{"formula": "WRhPt", "sg": "Imm2", "case": "(110) surface, 8.9 Å film", "xc": "HSE06", "theoretical electronic band gap [eV]": 0.00}
{"formula": "W2Ta2Se7Te", "sg": "Pm", "case": "Sc incorporated on the Ta sublattice (ScTa) (next to 5 Se and 1 Te), on 1 of 4 sublattice sites", "xc": "r2SCAN+rVV10", "unit-cell parameter a [angstrom]": 5.970, "lattice constant b [angstrom]": 3.429, "c-axis length [angstrom]": 13.13, "⟨d⟩ from the doped site to its 6 NNs [angstrom]": 2.672, "volume change per atom [%]": 1.469}
{"formula": "InGa2Al4P7 (indium gallium aluminum phosphide)", "sg": "Imm2", "case": "neutral antisite In on the P sublattice (InP) (site 7 of 7), pure-element reservoirs, 28-atom supercell", "xc": "HSE06", "remark": "doubtful: it includes the strain energy of another functional's geometry", "E_form [eV]": 2.98}
{"formula": "Ti-Ta-W-Al compound TiTaWAl", "sg": "F-43m", "case": "Sc incorporated on the Ti sublattice (ScTi), on 1 of 8 sublattice sites", "xc": "BEEF-vdW", "substitution energy [eV]": 0.26}
{"formula": "Co-Cu compound CoCu", "sg": "R-3m", "case": "(11-20) surface plane, 6.2 Å thick film", "xc": "r2SCAN", "near-Fermi-level density of states (DOS, window half-width ≈ 0.2 eV) [states/eV per atom]": 0.578, "spin polarization near the Fermi level [%]": -49.33, "largest on-site spin moment [μB]": 2.100}
{"formula": "Sc3NiAl3Si2 (scandium nickel aluminum silicide)", "case": "film with its surfaces parallel to the (10-10) planes, thickness ≈ 11 Å, indices referred to the ordered cell, Mg substituted for the outermost Sc", "xc": "LDA", "electron work function [eV]": 4.08}
{"formula": "Hf4Ga2S", "sg": "P-1", "xc": "PET-OMAD-S (machine-learned potential)", "volume [Å^3/atom]": 18.3}
{"formula": "Ti2GaC (titanium gallium carbide)", "sg": "R-3m", "case": "(11-20) surface plane, 6.1 Å thick film", "xc": "r2SCAN", "average nearest-neighbour interatomic distance [angstrom]": 2.197, "film thickness (nucleus to nucleus) [angstrom]": 4.494, "minimum distance between any two atoms [angstrom]": 2.009}
{"formula": "BaGa2Ge2 (barium gallium germanide)", "sg": "P-3m1", "case": "Cu incorporated on the Ge sublattice (CuGe), 25% Cu doping", "xc": "r2SCAN", "near-Fermi-level density of states (DOS, window half-width ≈ 0.4 eV) [states/eV per atom]": 0.370}
{"formula": "Pt4VSSe9", "sg": "P3m1", "xc": "r2SCAN+D3(BJ)-ATM", "near-Fermi-level density of states (DOS, window half-width ≈ 0.4 eV) [states/eV per atom]": 0.289, "spin polarization near the Fermi level [%]": 55.08, "largest on-site spin moment [μB]": 1.651}
{"formula": "CrAsSe (001) surface", "sg": "P213", "case": "9.0 Å thick film", "xc": "PBEsol+DMFT", "largest long-lived d-shell local moment in the paramagnetic state [μB]": 3.428, "largest instantaneous d-shell magnetic moment [μB]": 3.634}
{"formula": "Y-Ag compound Y4Ag", "sg": "I4/m", "case": "neutral native Y interstitial (Y_i), 25-atom host supercell, Ag-rich regime", "xc": "HSE06", "remark": "doubtful: it includes the strain energy of another functional's geometry", "E_form [eV]": 2.54}
{"formula": "Ca2Au6Sb (calcium gold antimonide)", "sg": "P-3m1", "case": "(10-10) surface plane, 16.5 Å thick film", "xc": "PBEsol", "electron work function [eV]": 3.91}
{"formula": "NbTa2SbO10", "sg": "Cm", "case": "N incorporated on the O sublattice (NO) (site 2 of 8), 5% N doping", "xc": "r2SCAN", "net spin magnetic moment per cell [μB]": 0.999, "largest on-site spin moment [μB]": 0.573}
{"formula": "InBi3Sb2Te9", "case": "Sn incorporated on the Sb sublattice (SnSb) (site 2 of 2) in a sheet, on 1 of 4 sublattice sites", "xc": "LDA", "remark": "doubtful", "electron work function [eV]": 5.07}
{"formula": "NiAu3", "sg": "P4/mmm", "case": "(110) surface, 8.2 Å film", "xc": "HSE06", "electron work function [eV]": 5.07}
{"formula": "TiRhAs (titanium rhodium arsenide)", "sg": "P31m", "xc": "rev-vdW-DF2", "near-Fermi-level density of states (DOS, window half-width ≈ 0.4 eV) [states/eV per atom]": 0.744}
{"formula": "LiF2H", "sg": "R-3m", "case": "neutral missing Li atom (VLi), pure-element reservoirs, 32-atom supercell", "xc": "PBEsol", "E_form [eV]": 7.32}
{"formula": "PdTeI2", "case": "S incorporated on the I sublattice (SI) (2-fold site) in a sheet, 6.25% S doping", "xc": "TASK", "remark": "doubtful", "electron work function [eV]": 6.09}
{"formula": "HfPtNiIn", "case": "(110) film, about 9 Å thick, with Cd for the outermost In", "xc": "rMS-RPBEl", "near-Fermi-level density of states (DOS, window half-width ≈ 0.2 eV) [states/eV per atom]": 0.533}
{"formula": "V4Ni5", "sg": "I4/mmm", "case": "Co substituting for Ni (next to 8 Ni and 4 V), 1 in 15", "xc": "r2SCAN", "near-Fermi-level density of states (DOS, window half-width ≈ 0.4 eV) [states/eV per atom]": 1.164}
{"formula": "fcc Ir", "sg": "Fm-3m", "case": "Ag substituting for Ir, 1.85% Ag", "xc": "r2SCAN", "near-Fermi-level density of states (DOS, window half-width ≈ 0.4 eV) [states/eV per atom]": 0.892}
{"formula": "Ga4In4P3As5", "sg": "Pm", "xc": "HISS+SOC", "theoretical width of the largest electronic gap close to EF [eV]": 1.470, "theoretical gap between the highest occupied and lowest unoccupied levels [eV]": 1.470}
{"formula": "Sc-Fe-Al compound ScFeAl2", "sg": "P4/mmm", "case": "(110) surface plane, 8.3 Å thick film", "xc": "rMS-RPBEl", "magnetic moment [Bohr magnetons per atom]": 0.61}